Calculated properties

Ta₄WC₂N₃ (space group P3m1, trigonal) by SevenNet-0 (machine-learned potential) -> lowest optical phonon at the zone centre (negative if imaginary) 44.60 cm⁻¹
In₂AlBi₃ (space group Cm, monoclinic) by r2SCAN -> density of states within about 0.2 eV of the Fermi level 0.405 states/eV per atom
RuNiMgGa (space group F4̄3m, cubic), at the lattice parameters of RuNiZnGa by PBEsol -> net magnetic moment 0.00 μB per atom
elemental manganese (space group R3̄m, rhombohedral), at a pressure of 5 GPa by HSE06 (remark: without LO-TO splitting) -> highest zone-center phonon frequency 285 cm⁻¹
ordered Mg₀.₄Zn₀.₆S₀.₂Se₀.₈ (space group R3m, rhombohedral), +1.6% equibiaxial strain in (101̄0) by HSE06 -> lowest optical phonon at the zone centre (negative if imaginary) 37.34 cm⁻¹
ordered CaSe₀.₅S₀.₅ (space group R3̄m, rhombohedral) by HSE06 -> calculated band gap 3.11 eV
RuCoNiAl3 (space group P4mm), +1% biaxial strain in the (110) plane by HSE06 -> volume 12.3 Å³ per atom
Y₂SnN (space group R3̄m, rhombohedral) by PBEsol -> elastic constant C13 59.80 GPa, elastic constant C33 192.5 GPa, elastic constant C44 59.19 GPa, Drude plasma energy (mean over directions) 3.883 eV, Drude plasma energy (in the basal plane) 4.523 eV, resistivity times mean free path, ρλ (mean over directions) 21.85 10⁻¹⁶ Ω m²